Compound  Symmetry  Case  Method  Remark  Result
orthorhombic Ga2AlSb3  F222, #22  -  r2SCAN+SOC  -  V/N 23.5 Å3/atom
tetragonal Rb2MoF4Br2  I4/mmm, #139  -  r2SCAN+rVV10  -  V/N 22.6 Å3/atom
tetragonal Pb5SSe3Te  I4mm, #107  ε_[001] = -2.25%, uniaxial  DFT (PBEsol)  -  V/N 28.5 Å3/atom
monoclinic Cu2CdGeS2Se2  C2, #5  -  r2SCAN meta-GGA  -  ΔEf -0.48 eV atom⁻¹
cubic K2SnTaO6  Fm-3m, #225  -  DFT (PBEsol)  -  ΔEf -2.08 eV atom⁻¹
K2NaLiSSe  Pmm2  -  r2SCAN meta-GGA  without LO-TO splitting  ω_max(Γ) 303 cm-1
cubic LiLuC  F-43m, #216  -  r2SCAN meta-GGA  -  calculated VBM–CBM gap 1.07 eV
sinoite (Si2N2O)  -  (100) plane strained biaxially by +0.8%  DD-r2SCANH  -  calculated smallest direct gap 8.055 eV
MgZnGe2O6  R3  -  DFT (PBEsol)  -  average electron effective mass 0.28 mₑ
Ga2AlPAs2  I-4m2  at 0.5 GPa  DFT (PBEsol)  -  lowest optical-branch frequency at the BZ center (negative for an imaginary mode) 76.44 cm-1; mean κ_lat (T = 300 K) 36.17 W m-1 K-1; lattice thermal conductivity perpendicular to the c axis at 300 K 39.90 W m-1 K-1; isotropic average of the lattice thermal conductivity tensor at 300 K in the absence of isotopic disorder 36.98 W m-1 K-1
orthorhombic ZnSnO3  Pnma, #62  -  r2SCAN meta-GGA  -  ΔEf -1.70 eV atom⁻¹
tetragonal SrYPb4  I-4m2, #119  -  HISS  without LO-TO splitting  ω_max(Γ) 129 cm-1
trigonal Ti2PtS3Se3  P3m1, #156  same cell size and shape as Sn2PtS3Se3  HSE06+D3(BJ)  -  calculated smallest direct gap 0.468 eV
cubic ordered GaSb0.75P0.25  P-43m, #215  ε_[111] = -1.5%, uniaxial  CHGNet 0.3.0 (machine-learned potential)  -  lowest optical-branch frequency at the BZ center (negative for an imaginary mode) 49.69 cm-1
tetragonal KNaLiVSe4  I-4, #82  -  HSEsol  -  calculated VBM–CBM gap 1.85 eV
orthorhombic PdAuNiIn  Pmmm, #47  -  TPSS  -  V/N 15.6 Å3/atom
SnInAsSe  P3m1  -  DFT-LDA  doubtful: the gap is so narrow that the bands may be inverted  directionally averaged hole effective mass (harmonic mean) 0.166 mₑ
monoclinic Cd4Hg2Se2TeS3  C2, #5  at 4 GPa  r2SCAN meta-GGA  -  calculated smallest direct gap 0.729 eV
tetragonal Hf2RhAu3  P4mm, #99  ε_[110] = +0.5%, uniaxial  DFT-LDA  -  density of states within about 0.2 eV of the Fermi energy 0.450 states/eV per atom; ΔE vs. the undeformed cell 0.359 meV/atom; applied uniaxial stress (σ > 0 for tension) 1.413 GPa
tetragonal Zr2WIn  P4/mmm, #123  -  HISS  -  calculated VBM–CBM gap 0.00 eV
TaCoRh  C2/m  -0.5% biaxial strain in the (001) plane  PET-OMat-S (machine-learned potential)  -  lowest optical-branch frequency at the BZ center (negative for an imaginary mode) 103.2 cm-1
trigonal In3GaAl2As6  P3m1, #156  -  DFT (PBEsol)  -  isotropic shear modulus μ (Hill approximation) 30.64 GPa; VRH-averaged elastic modulus E 78.84 GPa; C11 105.2 GPa; C12 44.72 GPa; C13 31.82 GPa; C33 126.6 GPa
cubic SrMgAgBi  F-43m, #216  -  vdW-DF3-opt1  -  ΔEf -0.38 eV atom⁻¹
Ga2ScAsS3  Cm  -  HSE06 hybrid DFT  -  calculated VBM–CBM gap 1.82 eV